First-principles data

According to PET-OMat-S (machine-learned potential), Al2Te5 [I4/m] has a V/N of 34.4 Å3/atom.

According to r2SCAN+SOC, a neutral Nb-on-Cu antisite in NbIrCu4 [F-43m] (24-atom cell, from the pure elements) has a ΔE_f of 1.69 eV.

At the hybrid DFT (HSE06) level, iron substituting for cobalt (Fe_Co) in NiCoZr2Sb2 [Fdd2] (substituted fraction x = 1/4) shows an electronic DOS in a window of about ±0.4 eV centered on the Fermi energy of 0.315 states/eV per atom.

At the hybrid DFT (HSE06) level, a neutral Bi interstitial in Pd8In2Bi [P4/mmm] (33-atom cell, from the pure elements) (remark: doubtful: it includes the strain energy of another functional's geometry) shows a ΔE_f of 1.41 eV.

At the HISS level, the (110) surface of Ba2LuWO6 [Fm-3m] (11.7 Å film) shows a computed bandgap energy of 0.00 eV.

According to EAM (force field), Pt2Pd2Fe [Cm] has a compression modulus of 258 GPa.

Measurements on undoped HfS2 (P-3m1) find a band gap of 2.0 eV (indirect). According to HSE06+D3(BJ), gadolinium substituting for hafnium (Gd_Hf) in 1T-hafnium disulfide [P-3m1] (substituted fraction x = 1/9) has a computed widest gap in the density of states around E_F of 1.370 eV and a computed E_gap (HOMO-LUMO) of 0.000 eV.

At the DFT (r2SCAN) level, Zn substituting for Al in Ga3AlP2As2 [P-4m2] (1 in 4) shows a lattice constant a of 3.921 angstrom, a c-axis length of 11.17 angstrom, a ⟨d⟩ from the doped site to its 4 NNs of 2.373 angstrom and a volumetric strain based on volume per atom of -0.291 %.

According to optB88-vdW, a neutral calcium antisite on the barium site (Ca_Ba) in ordered Ba0.5Ca0.5SnO3 [Pmn21] (40-atom cell, chemical potentials of the pure elements) (remark: doubtful: it includes the strain energy of another functional's geometry) has a ΔE_f of -0.45 eV.

At the BLYP level, the (11-20) GeSi6C surface [R3m] (5.5 Å thick film) (remark: doubtful: it includes the strain energy of another functional's geometry) shows a surface energy σ of 0.99 J/m2.

According to DFT (PBEsol), the (11-20) surface of Y4PdCu2Zn [R-3m] (4.9 Å film) has an electronic DOS in a window of about ±0.2 eV centered on the Fermi energy of 1.075 states/eV per atom.

At the hybrid DFT (HSE06) level, Zn2CdS2Se [P63mc] shows a lattice constant a of 4.002 angstrom and a c-axis length of 19.75 angstrom.

According to ωB97X, HgZnSe2 [P3m1] has a computed widest gap in the density of states around E_F of 4.896 eV and a computed E_gap (HOMO-LUMO) of 4.896 eV.

At the MACE-MPA-0 (machine-learned potential) level, beryllium substituting for chromium (Be_Cr) in chromium gallium carbide MAX phase (substituted fraction x = 1/16) shows a ΔE_sub of 1.01 eV.

According to DFT (LDA), the (101) surface of PdAuAl4 [P4/mmm] (10.3 Å film) (remark: doubtful: it includes the strain energy of another functional's geometry) has a surface energy σ of 1.26 J/m2.

According to optB88-vdW, Ag substituting for Cd in Cd2SnSiAs4 [I-42m] (1 in 8) has an electronic DOS in a window of about ±0.4 eV centered on the Fermi energy of 0.219 states/eV per atom.

According to DFT (PBEsol), CaAg2Ga2 [P4/nmm] has a computed bandgap energy of 0.00 eV.

At the DFT (LDA) level, a (001) surface slab of Au2Ni (slab thickness of about 13 Å) shows an electronic DOS in a window of about ±0.2 eV centered on the Fermi energy of 0.935 states/eV per atom, a spin polarization ratio near the Fermi energy of -35.52 % and a highest spin moment of any atom of 0.254 μ_B.

At the DFT (PBEsol) level, Ti substituting for V (site 2 of 2) in Ta2WV3C6 [P-1] (1 in 6) shows a lattice constant a of 3.042 angstrom, a unit-cell parameter b of 5.228 angstrom, a c-axis length of 8.017 angstrom, a ⟨d⟩ from the doped site to its 6 NNs of 2.137 angstrom and a volumetric strain based on volume per atom of 0.965 %.

According to DFT (PBEsol), Bi2AcLi2Rb [P-3m1] has an electron effective mass of 0.51 m₀.

At the hybrid DFT (HSE06) level, YScAg4 [Cmmm] shows an electronic DOS in a window of about ±0.2 eV centered on the Fermi energy of 0.325 states/eV per atom.

At the HISS level, the (100) Ni2PdCo surface [I-4m2] (3.6 Å thick film) shows a WF of 4.56 eV.

At the BEEF-vdW level, neutral interstitial nitrogen (N_i) in BiZr [P213] (supercell of 32 atoms, under zirconium-rich conditions) (remark: doubtful: it includes the strain energy of another functional's geometry) shows a ΔE_f of -0.56 eV.

At the r2SCAN+rVV10 level, a 2D sheet of Pb2CaBr6 shows a computed widest gap in the density of states around E_F of 3.543 eV and a computed E_gap (HOMO-LUMO) of 3.543 eV.

At the MS-PBEl level, Fe substituting for Pd in B2 PdAl [Pm-3m] (1 in 16) (remark: doubtful: it includes the strain energy of another functional's geometry) shows a ΔE_sub of 1.23 eV.

According to HSEsol, the (010) surface of MgZnSe2 [Pmc21] (7.1 Å film) (remark: doubtful: it includes the strain energy of another functional's geometry) has a surface energy σ of 0.47 J/m2.

At the PET-OMAD-S (machine-learned potential) level, Cu4Pd [I4/m] shows an elastic stiffness constant C44 of 77.46 GPa, a ν (Hill average) of 0.364, a longitudinal sound velocity v_l (polycrystalline) of 4.736 km s⁻¹, a S-wave velocity of the polycrystalline material of 2.191 km s⁻¹ and a Debye temperature from elastic wave velocities of 320.7 K.

According to optB88-vdW, Cu5NiPt2 [R3m] has an electronic DOS in a window of about ±0.2 eV centered on the Fermi energy of 0.668 states/eV per atom, a spin polarization ratio near the Fermi energy of -39.44 % and a highest spin moment of any atom of 0.475 μ_B.

At the DFT (r2SCAN) level, manganese substituting for magnesium (Mn_Mg) in magnesium peroxide (MgO2) [Pa-3] (substituted fraction x = 1/16) shows a net spin magnetisation per cell of 5 μ_B and a highest spin moment of any atom of 4.335 μ_B.

According to hybrid DFT (HSE06), the (110) Ir5Ta4Hf surface [P4/mmm] (6.1 Å thick film) has a computed bandgap energy of 0.00 eV.

As measured, CrSi (P213) has a band gap of 0 eV (metallic, no gap). At the DFT (PBEsol) level, chromium monosilicide (CrSi) [P4/nmm] shows a computed bandgap energy of 0.00 eV.

At the DFT (r2SCAN) level, calcium substituting for yttrium (Ca_Y) in AlB2-type yttrium diboride (substituted fraction x = 1/8) shows an electronic DOS in a window of about ±0.4 eV centered on the Fermi energy of 0.292 states/eV per atom.